Simulation summary

| Compound | System | Theory | Remark | Result |
|---|---|---|---|---|
| inward diffusion of C at the Mo(100) surface | 1.3 C atoms/nm², from its most stable site up to 2.15 Å deep to that 2.15 to 4.3 Å deep | r2SCAN+rVV10 + harmonic transition-state theory on rescaled rev-vdW-DF2 geometries and vibrations | the same calculation in rev-vdW-DF2 missed its lab check | rate constant at 200 °C expressed as log₁₀(k/s⁻¹) -9.0; rate constant at 300 °C expressed as log₁₀(k/s⁻¹) -5.2; rate constant at 400 °C expressed as log₁₀(k/s⁻¹) -2.4 |
| amorphous Si2N2O | reaction Si-N + CH3OH → Si-OCH3 + H-N of one molecule with one Si-N bond, at one 1.73 Å bond picked for a low transition state, with the attacked Si bonded to 1 O and 3 N, and the leaving N to 3 Si at angles of 93° and 156° to the bond | transition-state theory on r2SCAN+rVV10 | not checked against measurements; a learned potential made the glass; other bonds change too; may be several orders of magnitude too high; includes the molecule's move from another atom, where it may react more easily; the attacked bond doesn't fully break; a higher saddle may lie on the way; no tunnelling or back reaction | log₁₀ of the elementary-step rate constant in s⁻¹ once the molecule has reached the bond, at 25 °C -2.6 |
| outward diffusion of F at the Al-terminated θ-CuAl2(001) surface | the most weakly bound atom of an adsorbed layer of 9.6 F atoms/nm² (7 per cell), with the others left on the surface, from its most stable site 2.15 to 5 Å deep to that up to 2.15 Å deep | BEEF-vdW + harmonic transition-state theory on rescaled rev-vdW-DF2 geometries and vibrations | not checked against measurements; the layer reconstructs the surface, and other reconstructions may be lower; a whole plane shifted sideways, so it may depend on the slab's size; the saddle leads to a state with a displaced host atom | rate constant at 200 °C expressed as log₁₀(k/s⁻¹) 8.4; rate constant at 300 °C expressed as log₁₀(k/s⁻¹) 9.1; rate constant at 400 °C expressed as log₁₀(k/s⁻¹) 9.7 |
| Ta2O5 glass | reaction Ta-O + H2S → Ta-SH + H-O of one molecule with one Ta-O bond, for one representative 1.9 Å Ta–O bond, attacked Ta coordinated by 6 O, leaving O by 2 Ta, Ta–O–Ta angle 141° | transition-state theory on r2SCAN+rVV10 | not checked against measurements; a learned potential made the glass; other bonds change too; may be several orders of magnitude too high; the search is unsure in glasses with a metal; the attacked bond doesn't fully break; no tunnelling or back reaction | log₁₀ of the elementary-step rate constant in s⁻¹ once the molecule has reached the bond, at 25 °C 5.4; log10 of the rate in s⁻¹, normalized per bond, at the equilibrium gas loading for 1 bar and 25 °C -34.0 |
| N in-diffusion at Sc-terminated ScSi(010) | axes c < a < b, the most weakly bound atom of an adsorbed layer of 10.3 N atoms/nm² (6 per cell), with the others left on the surface, from its most stable site up to 2.15 Å deep to that 2.15 to 4.3 Å deep | BEEF-vdW + harmonic transition-state theory on rescaled rev-vdW-DF2 geometries and vibrations | not checked against measurements | rate constant at 200 °C expressed as log₁₀(k/s⁻¹) -0.6; rate constant at 300 °C expressed as log₁₀(k/s⁻¹) 1.8; rate constant at 400 °C expressed as log₁₀(k/s⁻¹) 3.5 |
| H diffusing outward at the Ru(10-10) surface | Γ_H = 14.4 nm⁻² (10 atoms per cell), only the most weakly bound adatom moves, most stable site 2.15–4.3 Å deep → most stable site 0–2.15 Å deep, over-the-barrier only (no tunneling) | RPBE + harmonic transition-state theory on rescaled rev-vdW-DF2 geometries and vibrations | not checked against measurements | rate constant at 200 °C expressed as log₁₀(k/s⁻¹) 4.4; rate constant at 300 °C expressed as log₁₀(k/s⁻¹) 5.9; rate constant at 400 °C expressed as log₁₀(k/s⁻¹) 7.0 |
| O in-diffusion at Si-terminated ZrSi2(021) | a, b, c with c < a < b, 9.8 atoms of O per nm² adsorbed (6 per cell), weakest-bound atom's move from its most favourable surface site to its most favourable site at most 2.58 Å below the surface, the others remaining on the surface | rev-vdW-DF2 + harmonic transition-state theory | not checked against measurements; magnetic, but relaxed without spin | rate constant at 200 °C expressed as log₁₀(k/s⁻¹) 5.1; rate constant at 300 °C expressed as log₁₀(k/s⁻¹) 6.5; rate constant at 400 °C expressed as log₁₀(k/s⁻¹) 7.5 |
| outward diffusion of P at the Si-terminated IrSi(011) surface | axes b < a < c, 1.3 P atoms/nm², from its most stable site 2.15 to 4.3 Å deep to that up to 2.15 Å deep | rev-vdW-DF2 + harmonic transition-state theory | not checked against measurements; a whole plane shifted sideways, so it may depend on the slab's size; the saddle leads to a state with a displaced host atom | rate constant at 200 °C expressed as log₁₀(k/s⁻¹) 4.3; rate constant at 300 °C expressed as log₁₀(k/s⁻¹) 5.8; rate constant at 400 °C expressed as log₁₀(k/s⁻¹) 6.9 |
| F diffusing outward at the Nb(110) surface | 1.6 F atoms/nm², from the lowest-energy site at a depth of 2.15–4.3 Å to the lowest-energy site within 2.15 Å below the surface | RPBE + harmonic transition-state theory on rescaled rev-vdW-DF2 geometries and vibrations | not checked against measurements | rate constant at 200 °C expressed as log₁₀(k/s⁻¹) 4.2; rate constant at 300 °C expressed as log₁₀(k/s⁻¹) 5.7; rate constant at 400 °C expressed as log₁₀(k/s⁻¹) 6.8 |
| porous organosilicate glass (SiCOH) with two methyl groups to three Si (modelled as Si27C18O45H54) | reaction Si-CH3 + H2S → Si-SH + CH4 of one molecule with one Si-CH3 bond, at one 1.84 Å bond picked as typical, with the attacked Si bonded to O at 1.62, O at 1.62, O at 1.64 and C at 1.84 Å, and the leaving C to H at 1.09, H at 1.09, H at 1.09 and Si at 1.84 Å at angles of 111°, 111° and 111° to the bond | transition-state theory on r2SCAN+rVV10 | not checked against measurements; the glass is a bond-switching model; may be several orders of magnitude too high; no tunnelling or back reaction | log₁₀ of the elementary-step rate constant in s⁻¹ once the molecule has reached the bond, at 25 °C -30.7; log10 of the rate in s⁻¹, normalized per bond, at the equilibrium gas loading for 1 bar and 25 °C -32.7 |
| inward diffusive transport of N at the mixed Al–Ni termination of NiAl(110) | initial state: most stable subsurface site down to 2.15 Å, final state: most stable site 2.15–4.3 Å deep, moving atom: the most weakly adsorbed of 4 N per cell (5.7 nm⁻²), others remain adsorbed | r2SCAN+rVV10 + harmonic transition-state theory on rescaled rev-vdW-DF2 geometries and vibrations | not checked against measurements | rate constant at 200 °C expressed as log₁₀(k/s⁻¹) 12.1; rate constant at 300 °C expressed as log₁₀(k/s⁻¹) 12.3; rate constant at 400 °C expressed as log₁₀(k/s⁻¹) 12.4 |
| outward diffusion of P at the Si-terminated NbSi2(10-12) surface | 1.0 P atoms/nm², from its most stable site up to 2.15 Å deep to that on the surface | rev-vdW-DF2 + harmonic transition-state theory | not checked against measurements; a host atom moved far off its site; metastable, as a structure with a displaced host atom lies over 1 eV lower; the saddle leads to a state with a displaced host atom; almost no barrier, so only a formal rate | rate constant at 200 °C expressed as log₁₀(k/s⁻¹) 12.6; rate constant at 300 °C expressed as log₁₀(k/s⁻¹) 12.6; rate constant at 400 °C expressed as log₁₀(k/s⁻¹) 12.6 |
| amorphous SiO2 network averaging 1/6 OH group per Si atom (model stoichiometry Si36O75H6) | reaction Si-OH + H2S → Si-SH + H2O of one molecule with one Si-OH bond, one representative site: d(Si–O) = 1.62 Å, ∠Si–O–H = 114°, attacked Si neighbors 4 O, leaving O neighbors 1 H + 1 Si | transition-state theory on r2SCAN+rVV10 | not checked against measurements; the glass is a bond-switching model; may be several orders of magnitude too high; the highest of 2 saddles; no tunnelling or back reaction | log₁₀ of the elementary-step rate constant in s⁻¹ once the molecule has reached the bond, at 25 °C -21.5; log10 of the rate in s⁻¹, normalized per bond, at the equilibrium gas loading for 1 bar and 25 °C -22.0 |
| SrTiO3 glass | reaction Ti-O + H2 → Ti-H + H-O of one molecule with one Ti-O bond, at one 1.8 Å bond picked as typical, with the attacked Ti bonded to 4 O, and the leaving O to 1 Ti and 4 Sr at angles of 83°, 86°, 106° and 120° to the bond | transition-state theory on r2SCAN+rVV10 | not checked against measurements; a learned potential made the glass; other bonds change too; may be several orders of magnitude too high; the search is unsure in glasses with a metal; reducing the cations instead may be far more favourable; the attacked bond doesn't fully break; no tunnelling or back reaction | log₁₀ of the elementary-step rate constant in s⁻¹ once the molecule has reached the bond, at 25 °C -19.5; log10 of the rate in s⁻¹, normalized per bond, at the equilibrium gas loading for 1 bar and 25 °C -23.7 |
| the gas-phase reaction CH2CCHCHCHCCH → CHCCHCCHCCH + H2 | - | transition-state theory on r2SCAN-D4//PBE0-D3(BJ) with Lindemann falloff | the same calculation in ωB97M-V missed its lab check on main-group rates | log10 of the pressure-dependent rate constant in s⁻¹ at 300 °C and 100 Pa of N2 -18.1 |
| amorphous Al2SiO5 | reaction Al-O + HBr → Al-Br + H-O of one molecule with one Al-O bond, at one 1.92 Å bond picked for a low transition state and for a low product, with the attacked Al bonded to 5 O, and the leaving O to 3 Al at angles of 124° and 127° to the bond | transition-state theory on r2SCAN+rVV10 | not checked against measurements; a learned potential made the glass; may be several orders of magnitude too high; the search is unsure in glasses with a metal; no tunnelling or back reaction | log₁₀ of the elementary-step rate constant in s⁻¹ once the molecule has reached the bond, at 25 °C 6.2; log10 of the rate in s⁻¹, normalized per bond, at the equilibrium gas loading for 1 bar and 25 °C 6.2 |
| inward diffusion of O at the Si/Ti-terminated C54-TiSi2(131) surface | axes a < b < c, the most weakly bound atom of an adsorbed layer of 5.4 O atoms/nm² (4 per cell), with the others left on the surface, from its most stable site on the surface to that up to 2.15 Å deep | BEEF-vdW + harmonic transition-state theory on rescaled rev-vdW-DF2 geometries and vibrations | not checked against measurements; a lower route may have been missed; the saddle leads to a state with another adatom moved | rate constant at 200 °C expressed as log₁₀(k/s⁻¹) -7.2; rate constant at 300 °C expressed as log₁₀(k/s⁻¹) -3.7; rate constant at 400 °C expressed as log₁₀(k/s⁻¹) -1.2 |
| HfSiO4 glass | reaction Hf-O + HBr → Hf-Br + H-O of one molecule with one Hf-O bond, one 1.99 Å bond chosen for a low-energy saddle point, first coordination shell 5 O around the attacked Hf and 1 Si + 1 Hf around the leaving O, whose bond angle is 109° | transition-state theory on r2SCAN+rVV10 | not checked against measurements; a learned potential made the glass; the search is unsure in glasses with a metal; the attacked bond doesn't fully break; no tunnelling or back reaction | log₁₀ of the elementary-step rate constant in s⁻¹ once the molecule has reached the bond, at 400 °C 10.5; log10 of the rate in s⁻¹, normalized per bond, at the equilibrium gas loading for 1 bar and 400 °C 6.7; log₁₀ of the elementary-step rate constant in s⁻¹ once the molecule has reached the bond, at 900 °C 11.4; log10 of the rate in s⁻¹, normalized per bond, at the equilibrium gas loading for 1 bar and 900 °C 6.2 |
| amorphous hydrogenated silicon carbonitride (a-SiCN:H) containing 21 at.% hydrogen (Si46N32C26H28 model) | reaction Si-C + H2 → Si-H + H-C of one molecule with one Si-C bond, one typical bond, r(Si–C) = 1.96 Å, CN(attacked Si) = 3 N + 1 C, CN(leaving C) = 4 Si, θ at C = 111°, 122°, 127° relative to the bond | transition-state theory on r2SCAN+rVV10 | not checked against measurements; the glass is a bond-switching model; other bonds change too; this glass's gap and easiest reactions may be those of defects; no tunnelling or back reaction | log₁₀ of the elementary-step rate constant in s⁻¹ once the molecule has reached the bond, at 400 °C -6.1; log10 of the rate in s⁻¹, normalized per bond, at the equilibrium gas loading for 1 bar and 400 °C -12.7; log₁₀ of the elementary-step rate constant in s⁻¹ once the molecule has reached the bond, at 900 °C 1.3; log10 of the rate in s⁻¹, normalized per bond, at the equilibrium gas loading for 1 bar and 900 °C -4.6 |
| inward transport of oxygen atoms at the (111)-oriented rhodium surface | initial state: most stable subsurface site down to 2.15 Å, final state: most stable site 2.15–4.3 Å deep, moving atom: the most weakly adsorbed of 8 O per cell (14.2 nm⁻²), others remain adsorbed | r2SCAN+rVV10 + harmonic transition-state theory on rescaled rev-vdW-DF2 geometries and vibrations | not checked against measurements; the slab may have a lower magnetic state | rate constant at 200 °C expressed as log₁₀(k/s⁻¹) -5.6; rate constant at 300 °C expressed as log₁₀(k/s⁻¹) -2.3; rate constant at 400 °C expressed as log₁₀(k/s⁻¹) 0.0 |
| WO3 glass | reaction W-O + H2S → W-SH + H-O of one molecule with one W-O bond, one scissile bond of 1.94 Å selected for a low-lying transition state, with 5 O around the target W and 2 W around the leaving O, whose other bond is at 105° to it | transition-state theory on r2SCAN+rVV10 | not checked against measurements; a learned potential made the glass; other bonds change too; its cells are open ones, with large voids; the search is unsure in glasses with a metal; the attacked bond doesn't fully break; no tunnelling or back reaction | log₁₀ of the elementary-step rate constant in s⁻¹ once the molecule has reached the bond, at 400 °C 8.2; log₁₀ of the elementary-step rate constant in s⁻¹ once the molecule has reached the bond, at 900 °C 10.2 |
| outdiffusion of atomic oxygen at the silicon/titanium-terminated TiSi(210) surface | axes b < c < a, 1.0 O atoms/nm², from its most stable site up to 2.15 Å deep to that on the surface | RPBE + harmonic transition-state theory on rescaled rev-vdW-DF2 geometries and vibrations | not checked against measurements; a host atom moved far off its site | rate constant at 200 °C expressed as log₁₀(k/s⁻¹) 7.8; rate constant at 300 °C expressed as log₁₀(k/s⁻¹) 8.6; rate constant at 400 °C expressed as log₁₀(k/s⁻¹) 9.3 |
| O diffusing outward at the Pd(111) surface | 10.1 O/nm² adlayer (6/cell), weakest-bound atom, 2.15–4.3 Å deep → subsurface ≤ 2.15 Å deep, most stable site of each range, rest on the surface | rev-vdW-DF2 + harmonic transition-state theory | not checked against measurements; the saddle leads to a state with another adatom moved | rate constant at 200 °C expressed as log₁₀(k/s⁻¹) 6.4; rate constant at 300 °C expressed as log₁₀(k/s⁻¹) 7.6; rate constant at 400 °C expressed as log₁₀(k/s⁻¹) 8.4 |
| amorphous SiOCN with 11% H (modelled as Si40O40N18C10H14) | reaction Si-O + HBr → Si-Br + H-O of one molecule with one Si-O bond, at one 1.62 Å bond picked as typical, with the attacked Si bonded to 3 O and 1 N, and the leaving O to 2 Si at an angle of 120° to the bond | transition-state theory on r2SCAN+rVV10 | not checked against measurements; the glass is a bond-switching model; may be several orders of magnitude too high; the highest of 2 saddles; the attacked bond doesn't fully break; the search may have missed a lower form; no tunnelling or back reaction | log₁₀ of the elementary-step rate constant in s⁻¹ once the molecule has reached the bond, at 25 °C -37.2; log10 of the rate in s⁻¹, normalized per bond, at the equilibrium gas loading for 1 bar and 25 °C -37.5 |
| outward diffusion of P at the Pt(111) surface | 2.1 P atoms/nm², from its most stable site up to 2.15 Å deep to that on the surface | r2SCAN+rVV10 + harmonic transition-state theory on rescaled rev-vdW-DF2 geometries and vibrations | not checked against measurements; the highest saddle may be that of a move along the surface | rate constant at 200 °C expressed as log₁₀(k/s⁻¹) 8.1; rate constant at 300 °C expressed as log₁₀(k/s⁻¹) 9.0; rate constant at 400 °C expressed as log₁₀(k/s⁻¹) 9.6 |
| gas-phase reaction Al(CH3)Cl2 → AlCl + CH3Cl | - | transition-state theory on ωB97M(2)//PBE0-D3(BJ) with Lindemann falloff | the same calculation in ωB97M-V missed its lab check on main-group rates; the program warned about an electronic state | log10 of the pressure-dependent rate constant in s⁻¹ at 300 °C and 100 Pa of N2 -26.6 |
| H migration toward the surface in a ferromagnetic Ni(111) slab | weakest-bound H, 10.5/nm² coverage (5 per cell), rest still adsorbed on the surface, transfer from the most stable site 0–2.15 Å deep up to the most stable surface site, no tunneling correction | rev-vdW-DF2 + harmonic transition-state theory | not checked against measurements | rate constant at 200 °C expressed as log₁₀(k/s⁻¹) 9.8; rate constant at 300 °C expressed as log₁₀(k/s⁻¹) 10.3; rate constant at 400 °C expressed as log₁₀(k/s⁻¹) 10.7 |
| near-surface outward diffusion of atomic P in the Si-terminated PtSi(011) slab | b<a<c axes, P at 1.3 atoms per nm², from the minimum-energy site in the 0–2.37 Å depth range to the minimum-energy site at the surface | r2SCAN+rVV10 + harmonic transition-state theory on rescaled rev-vdW-DF2 geometries and vibrations | not checked against measurements; metastable, as a structure with a displaced host atom lies over 1 eV lower; the saddle leads to a state with a displaced host atom | rate constant at 200 °C expressed as log₁₀(k/s⁻¹) 9.1; rate constant at 300 °C expressed as log₁₀(k/s⁻¹) 9.7; rate constant at 400 °C expressed as log₁₀(k/s⁻¹) 10.2 |
| hydrogenated amorphous silicon, with 10% H (modelled as H12Si108) | reaction Si-Si + CH3OH → Si-OCH3 + H-Si of one molecule with one Si-Si bond, at one 2.47 Å bond picked for a low transition state, with the attacked Si bonded to 4 Si, and the leaving Si to 4 Si at angles of 102°, 104° and 135° to the bond | transition-state theory on r2SCAN+rVV10 | not checked against measurements; a learned potential made the glass; other bonds change too; may be several orders of magnitude too high; the highest of 3 saddles; includes the molecule's move from another atom, where it may react more easily; no tunnelling or back reaction | log₁₀ of the elementary-step rate constant in s⁻¹ once the molecule has reached the bond, at 25 °C 0.1 |
| As2Se3 glass | reaction Se-Se + HCl → Se-Cl + H-Se of one molecule with one Se-Se bond, at one 2.35 Å bond picked for a low transition state and for a low product, with the attacked Se bonded to 1 Se and 1 As, and the leaving Se to 1 Se and 1 As at an angle of 92° to the bond | transition-state theory on r2SCAN+rVV10 | not checked against measurements; a learned potential made the glass; may be several orders of magnitude too high; the highest of 2 saddles; no tunnelling or back reaction | log₁₀ of the elementary-step rate constant in s⁻¹ once the molecule has reached the bond, at 25 °C 3.1; log10 of the rate in s⁻¹, normalized per bond, at the equilibrium gas loading for 1 bar and 25 °C -6.4 |
| GeO2 glass | reaction Ge-O + HCl → Ge-Cl + H-O of one molecule with one Ge-O bond, one scissile bond of 1.75 Å selected for a low-lying transition state, with 4 O around the target Ge and 2 Ge around the leaving O, whose other bond is at 119° to it | transition-state theory on r2SCAN+rVV10 | not checked against measurements; a learned potential made the glass; other bonds change too; may be several orders of magnitude too high; the highest of 3 saddles; rough, as the saddle's unstable mode wasn't resolved; a higher saddle may lie on the way; no tunnelling or back reaction | log₁₀ of the elementary-step rate constant in s⁻¹ once the molecule has reached the bond, at 25 °C 4.8; log10 of the rate in s⁻¹, normalized per bond, at the equilibrium gas loading for 1 bar and 25 °C 4.8 |
| hydrogenated amorphous SiC with 42 atomic percent hydrogen (simulated as Si40C44H60) | reaction Si-Si + H2S → Si-SH + H-Si of one molecule with one Si-Si bond, at one 2.4 Å bond selected for low transition-state energy, attacked Si coordinated by 3 C and 1 Si, leaving Si by 3 C and 1 Si, its other bonds at 96°, 101° and 118° to the breaking bond | transition-state theory on r2SCAN+rVV10 | not checked against measurements; the glass is a bond-switching model; other bonds change too; may be several orders of magnitude too high; no tunnelling or back reaction | log₁₀ of the elementary-step rate constant in s⁻¹ once the molecule has reached the bond, at 25 °C -6.5; log10 of the rate in s⁻¹, normalized per bond, at the equilibrium gas loading for 1 bar and 25 °C -10.0 |